Simulation summary

Calculations on the point defect Zn_Ru in B2 RuTi (1-in-16 replacement) with HSE06 yield a D(E) averaged from about 0.4 eV below to about 0.4 eV above EF of 0.180 states/eV per atom. Calculations on the point defect Se_I in rhombohedral IMo3S3 in R-3 (1-in-4 replacement) with HSE06 yield an energy of substitution of 0.09 eV. Calculations on the point defect La_Sr in monoclinic O6RuSr2Tl in C2/m (1-in-6 replacement) with r²SCAN (remark: not the ground state) yield a M_tot per cell of 8 μB and a highest spin magnetic moment among all atomic sites of 1.638 μB. With LDA, we obtain for a neutral S vacancy (next to 6 Ti) in ZrTi3C2S2 in P3m1 (32-atom cell) a D(E) averaged from about 0.4 eV below to about 0.4 eV above EF of 0.366 states/eV per atom. Calculations on a (100) film of Sc2Ni6Si (about 8 Å thick (on the ordered crystal's own axes), with Co for the outermost Ni) with r²SCAN (remark: doubtful) yield a work function Φ of 4.14 eV. Calculations on a rhombohedral AsLaSbY(11-20) slab in R3m (6.5-Å-thick slab) with r²SCAN (remark: doubtful: the gap is so narrow that the bands may be crossed or inverted) yield a computed lowest direct band-gap energy E_dir of 0.192 eV. Calculations on monoclinic BaCs2Hg2S4 in C2/m with r²SCAN yield an E_form of -1.16 eV atom⁻¹. With r²SCAN, we obtain for a rhombohedral Au2Cu3(0001) slab in R-3m (7.1-Å-thick slab) a mean NN distance of 2.515 Å, a film thickness (nucleus to nucleus) of 5.944 Å and a minimum nearest-neighbour distance of 2.427 Å. With GGA-PBEsol, we obtain for a (100) thin film of CGa2Ta4 (approximately 7 Å thick, indexed in the ordered unit cell, with Ti on the outermost Ta sites) a mean NN distance of 2.248 Å, a vertical height h between the lowest and highest atoms of 5.436 Å and a substituent–host nearest-neighbor distance in the film of 2.046 Å. With r²SCAN, we obtain for the neutral point defect Va_Sn (site 3 of 3) in orthorhombic Ge7Si4Sn3 in Imm2 (28-atom supercell, elemental reference states) an E_form of 2.79 eV. With GGA-PBEsol, we obtain for a hexagonal FeGeTa(10-10) slab in P-62m (10.7-Å-thick slab) a magnetic moment of 0.27 μB/atom. With HSE06, we obtain for a tetragonal Hf3Se(100) slab in I-4 (10.8-Å-thick slab) a work function Φ of 3.25 eV. With HSE12s, we obtain for CaMg2Cu2 in P-1 a computed bandgap of 0.00 eV. With N12, we obtain for the point defect Hf_Zr in hexagonal GaNiZr in P-62m (1-in-9 replacement) a D(E) averaged from about 0.4 eV below to about 0.4 eV above EF of 0.522 states/eV per atom. Calculations on Ge substituting for C (site 1 of 3) in Zr6C5 in C2/m (1 in 15) with HSE06 (remark: doubtful: it includes the strain energy of another functional's geometry) yield an energy of substitution of 2.86 eV. With LDA, we obtain for tetragonal Ca4NSb2 in I4/mmm a D(E) averaged from about 0.2 eV below to about 0.2 eV above EF of 0.474 states/eV per atom. With HSE06, we obtain for orthorhombic BiIrS in Pca2_1 a computed largest energy gap near the Fermi level of 1.278 eV and a computed ε(lowest unoccupied) − ε(highest occupied) of 1.278 eV. With PET-OMAD-S (machine-learned potential), we obtain for tetragonal ordered Cu4Si0.5Ge0.5 in P4/m an arithmetic mean of the Voigt and Reuss shear moduli of 40.63 GPa, a Young's modulus (Voigt–Reuss–Hill average) of 111.0 GPa, a highest Gamma-point phonon wavenumber of the calculated cell of 270.6 cm⁻¹, a mixing energy relative to Cu4Ge and Cu4Si in the C2/m structure of 0.602 meV per atom, an isotropic Poisson ratio (VRH) of 0.365 and a vL (polycrystal) of 4.718 km s⁻¹. Calculations on the neutral point defect H_i in rhombohedral Cu2Ge2Ni3 in R-3m (28-atom supercell) with SOGGA yield a D(E) averaged from about 0.4 eV below to about 0.4 eV above EF of 0.420 states/eV per atom. Calculations on the neutral point defect Va_Sr in trigonal H2S2Sr in P-3m1 (45-atom supercell) with vdW-DF-C09 (remark: doubtful: the moment doesn't fit the electron count, so bands are partly filled on this k-mesh) yield a computed largest energy gap near the Fermi level of 3.515 eV and a computed ε(lowest unoccupied) − ε(highest occupied) of 0.000 eV. With optB88-vdW, we obtain for vanadium substituting for Sn in trigonal NbS2Se2Sn in P-3m1 (1-in-4 replacement) (remark: doubtful: it includes the strain energy of another functional's geometry) an energy of substitution of -1.42 eV. Calculations on YbRu2Si2 in I4/mmm with HISS yield a D(E) averaged from about 0.4 eV below to about 0.4 eV above EF of 0.292 states/eV per atom. With r²SCAN, we obtain for a triclinic CsS3Sn(110) slab in P-1 (14.4-Å-thick slab) an electron affinity (EA) of 3.22 eV. Calculations on the point defect As_Bi (3-fold site) in monoclinic AtBi in C2/m (1-in-12 replacement) with r²SCAN+D3(BJ) yield a computed largest energy gap near the Fermi level of 0.602 eV and a computed ε(lowest unoccupied) − ε(highest occupied) of 0.602 eV. Calculations on a triclinic CuO6Ta2(001) slab in P-1 (11.9-Å-thick slab) with GGA-PBEsol (remark: not the ground state) yield an electron affinity (EA) of 4.28 eV. With r²SCAN, we obtain for the point defect In_Pt in orthorhombic NbPt2 in Immm (1-in-18 replacement) a D(E) averaged from about 0.4 eV below to about 0.4 eV above EF of 0.507 states/eV per atom. Calculations on the point defect Mn_Ru in monoclinic Al4Cu2Ir2Ru in C2 (1-in-4 replacement) with BLYP (remark: doubtful: it includes the strain energy of another functional's geometry) yield an energy of substitution of -0.73 eV. Calculations on the point defect Rh_Ir in monoclinic IrSi2Y2 in C2/m (1-in-6 replacement) with GGA-PBEsol yield a D(E) averaged from about 0.4 eV below to about 0.4 eV above EF of 0.601 states/eV per atom. With r²SCAN, we obtain for the point defect Te_Bi in rhombohedral Au3Bi2KRb2 in R-3m (1-in-8 replacement) (remark: doubtful) an energy of substitution of -0.50 eV. With r²SCAN+SOC, we obtain for the neutral point defect Va_Pd (6-fold site) in monoclinic Ag2Ca3Pd7 in C2/m (36-atom supercell, elemental reference states) (remark: doubtful: it includes the strain energy of another functional's geometry) an E_form of 1.67 eV. Calculations on the point defect La_Sr in monoclinic Sb2Sr in P2_1/m (1-in-8 replacement) with r²SCAN-L yield a D(E) averaged from about 0.4 eV below to about 0.4 eV above EF of 0.324 states/eV per atom. Calculations on monoclinic Ba6FO5 in C2/m with HISS yield a D(E) averaged from about 0.4 eV below to about 0.4 eV above EF of 0.166 states/eV per atom.